## niobium monophosphide (I4₁md), freestanding 0.67-nm-thick (100)-oriented thin film, 4 atomic layers, with 2.6 Cl atoms/nm² adsorbed in an ordered layer on the top face
r2SCAN meta-GGA results
remark: this method missed its lab check on elements' work functions
average work function of the top and bottom surfaces: 4.65 eV